Simulation summary

According to r2SCAN+rVV10, rhombohedral CsYbS2 (R-3m) has a net magnetization of 0.00 μB per atom. According to r²SCAN, tetragonal Mg2HfRh4Ga (P4/mmm) has a 11 component of the elastic stiffness tensor in Voigt notation of 283 GPa, a 12 component of the elastic stiffness tensor in Voigt notation of 108 GPa, a 13 component of the elastic stiffness tensor in Voigt notation of 119 GPa, a 33 component of the elastic stiffness tensor in Voigt notation of 282 GPa, a 44 component of the elastic stiffness tensor in Voigt notation of 84.9 GPa and a 66 component of the elastic stiffness tensor in Voigt notation of 91.3 GPa. At the r2SCAN+rVV10 level, monoclinic PON3H6 (P21/c) shows an electric field gradient V_zz at P of -1.28 ×10²¹ V/m², a (V_xx − V_yy)/V_zz at the P site of 0.30, an electric field gradient V_zz at O of 8.09 ×10²¹ V/m², a (V_xx − V_yy)/V_zz at the O site of 0.22, a modulus of the oxygen nuclear quadrupole coupling e²Qq/h of 5.01 MHz and a highest O NQR frequency of 1.49 MHz. According to r²SCAN, tetragonal Co3PdAl4 (P4/mmm) has a density of states at the Fermi energy of 0.29 per eV per atom.